Computed values

individual Pd atom on the (101̄0) surface of Ru by DFT-PBEsol → nearest-neighbor Ru distance at the saddle point of the minimum-barrier hop 2.40 angstrom, zTS − z_top(clean) for the lowest-barrier hop 1.60 angstrom, atoms-in-molecules (AIM) charge at the saddle point of the minimum-barrier hop -0.17 e, abs(ms) of the adatom from Hirshfeld partitioning, saddle point of the lowest-barrier hop 0.00 μ_B